Computed values

Formula & System & Functional & Remark & Result \\
\hline
self-trapped holes (a peroxide at charge +2) in amorphous InGaZnO4 (cooled at 270 K/ps) & on atoms within a few Å of an O site at the top of the valence band, originally bonded to Zn at 1.84 Å, Ga at 1.89 Å, Zn at 1.92 Å & DFT-r2SCAN & a learned potential made the glass; not checked against measurements, and a related check on crystals missed; a single hole may be bound too weakly; one site in one model; the holes would rather be in the valence band & defect correlation energy U_eff 0.30 eV \\
near-interfacial V_O in an amorphous Al2O3/SiO2 bilayer, both layers amorphous & z = 1.2 Å into a-Al2O3 (z = 0 at interface 1), bonding neighbors: 3 Al & TASK & one site in one model; a nearby site is lower; a lower state of another sort isn't counted; includes a wider rearrangement of the stack; a lower structure may be missing; the same calculation in HSE06 missed its lab check & effective correlation energy U (negative for negative-U behavior), charge state +1 -1.22 eV \\
interstitial oxygen in amorphous indium gallium zinc oxide (In:Ga:Zn = 1:3:2) & site where the defect of charge 0 relaxes into a peroxide species, one O with Ga and Zn neighbors at 1.87 and 2.07 Å, its partner with In neighbors at 2.19 and 2.25 Å & DFT-HSE06 & a learned potential made the glass; not checked against measurements, and a related check on crystals missed; a single hole may be bound too weakly; one site in one model & defect correlation energy U_eff -1.03 eV \\
a Si dangling bond (backed by two Si and one O) near the interface of HfO2/SiO2 on Si(001) & 0.6 Å into the Si from interface 1, the upper (001) face of Si against SiO2 & TASK & one site in one model; the same calculation in HSE06 failed its lab check & effective correlation energy U (negative for negative-U behavior), charge state 0 1.10 eV \\
N_O defect in a-In-Ga-Zn-O with a cation ratio of In:Ga:Zn = 2:3:1 & mean across sites & HSE06 (relaxed in HSE06) & a learned potential made the glass; not checked against measurements, and a related check on crystals missed & defect correlation energy U_eff -0.30 eV \\
interstitial O in amorphous In-Zn oxide (In:Zn = 1:1) & at a site where it rests at charge 0 as a peroxide ion, with O bonded to In at 2.16 Å, In at 2.16 Å, and O bonded to Zn at 2.01 Å, In at 2.23 Å & HISS & a learned potential made the glass; not checked against measurements, and a related check on crystals missed; a single hole may be bound too weakly; one site in one model & defect correlation energy U_eff -1.72 eV \\
self-trapped holes (peroxide, charge state +2) in amorphous In-Ga-O (In:Ga = 1:2) & localized within a few Å of an O site at the valence band maximum, originally coordinated by one Ga (1.80 Å) and two In (2.13, 2.20 Å) & DD-PBE0 & a learned potential made the glass; not checked against measurements, and a related check on crystals missed; a single hole may be bound too weakly; one site in one model & defect correlation energy U_eff -0.71 eV \\
interstitial O in amorphous In-Ga-Zn oxide (In:Ga:Zn = 4:1:1) & at a site where it rests at charge 0 as a peroxide ion, with O bonded to Ga at 1.94 Å, Zn at 2.11 Å, In at 2.47 Å, and O bonded to In at 2.25 Å, In at 2.29 Å & DFT-HSE06 & a learned potential made the glass; not checked against measurements, and a related check on crystals missed; a single hole may be bound too weakly; one site in one model & defect correlation energy U_eff 0.19 eV \\
interstitial oxygen in amorphous indium gallium zinc oxide (In:Ga:Zn = 2:1:2) & site whose relaxed q = 0 state is a peroxy group, bonds in Å: first O to Zn 2.00 and In 2.14, second O to Zn 1.93 and In 2.27 & DFT-HSE06 & a learned potential made the glass; not checked against measurements, and a related check on crystals missed; a single hole may be bound too weakly; one site in one model & defect correlation energy U_eff -0.88 eV \\
V_N defect in the interface region of Si4O5N2 on Si(001) & z = 0.4 Å into a-Si4O5N2 (z = 0 at interface 1), bonding neighbors: 3 Si & DFT-HSE06 & one site in one model; the defect moves or rebonds away from this site; this method missed its lab check & effective correlation energy U (negative for negative-U behavior), charge state 0 0.24 eV \\
O2 molecule at an interstitial site in amorphous InGaZnO with an In:Ga:Zn ratio of 3:1:1 & adjacent to a void, where the charge 0 state is a triplet O2 molecule with no metal bound to either O & HISS & a learned potential made the glass; not checked against measurements, and a related check on crystals missed; one site in one model; includes a lasting rearrangement of the glass & defect correlation energy U_eff 0.49 eV \\
a Ga dangling bond (backed by three N) near the interface of SiO2 on the polar faces of GaN & 0.6 Å into the GaN from interface 1, the Ga face, (0001), of GaN against SiO2 & HISS & one site in one model; the same calculation in HSE06 failed its lab check on Si and SiC & effective correlation energy U (negative for negative-U behavior), charge state 0 0.77 eV \\